Computed values

OH-terminated amorphous SiO2 (4.1 OH nm⁻²), (cyclopentadienyl)tris(dimethylamido)hafnium adsorbed on a full inhibitor layer of butyl(dimethylamino)dimethylsilane (bound by SiMe2(nBu)(NMe2) + H* → SiC6H15* + C2H7N; 2.1 per nm²), less one molecule per cell,, 1.45 nm² cell / transition-state theory on ωB97M-V//r²SCAN+rVV10 (remark: not checked against measurements; one patch of a glass that a learned potential made; the slab has a lower form; with estimated vibrations) / Arrhenius desorption activation energy of the intact molecule at 250 °C: 0.97 eV / log10 of the molecular desorption rate constant in s⁻¹ at 150 °C: 7.5 / log10 of the molecular desorption rate constant in s⁻¹ at 250 °C: 9.8 / log10 of the molecular desorption rate constant in s⁻¹ at 350 °C: 11.2
bare W(110), bis(tert-butylimido)bis(dimethylamido)molybdenum adsorbed on a full inhibitor layer of trimethoxy(propyl)silane (bound by Si(nPr)(OMe)3 → SiC5H13O2* + CH2O* + ½ H2; 2.0 per nm²), less one molecule per cell,, 1.48 nm² cell / transition-state theory on r²SCAN+rVV10 (remark: not checked against measurements; the reference layer relaxed to a lower form; with estimated vibrations) / Arrhenius desorption activation energy of the intact molecule at 250 °C: 2.03 eV / log10 A (s⁻¹), molecular desorption, 250 °C: 23.5 / log10 of the molecular desorption rate constant in s⁻¹ at 150 °C: -0.7 / log10 of the molecular desorption rate constant in s⁻¹ at 250 °C: 3.9 / log10 of the molecular desorption rate constant in s⁻¹ at 350 °C: 7.1
amorphous Si3N4 with 4.3 NH2 and 4.3 NH per nm², tetrakis(dimethylamido)hafnium adsorbed on a full inhibitor layer of butyltrihydroxysilane (bound by Si(nBu)(OH)3 + NH2* → SiC4H11O3* + NH3; 3.4 per nm²), 1.16 nm² cell / transition-state theory on HSE06-D3(BJ)//r²SCAN+rVV10 (remark: not checked against measurements; one patch of a glass that a learned potential made; the slab has a lower form; with estimated vibrations) / Arrhenius desorption activation energy of the intact molecule at 250 °C: 0.67 eV / log10 of the molecular desorption rate constant in s⁻¹ at 150 °C: 11.1 / log10 of the molecular desorption rate constant in s⁻¹ at 250 °C: 12.7
OH-terminated amorphous Al2O3 (7.2 OH nm⁻²), (diethylamino)trimethylsilane adsorbed, 1.11 nm² cell / transition-state theory on HSE06-D3(BJ)//r²SCAN+rVV10 (remark: not checked against measurements; one patch of a glass that a learned potential made; the slab has a lower form) / Arrhenius desorption activation energy of the intact molecule at 250 °C: 1.09 eV / log10 of the molecular desorption rate constant in s⁻¹ at 150 °C: 5.9 / log10 of the molecular desorption rate constant in s⁻¹ at 250 °C: 8.4 / log10 of the molecular desorption rate constant in s⁻¹ at 350 °C: 10.1 / log10 of the molecular desorption rate constant in s⁻¹ at 450 °C: 11.3